DFT results

With r2SCAN, we obtain for an extra Cl atom in amorphous TaC (mean over cells, at the most stable site) (remark: a most stable site has a host atom moved to another place, and a lower one may have been missed; a learned potential made the glass) a shortest Cl–host distance of 2.53 angstrom and a coordination number of Cl of 6.3.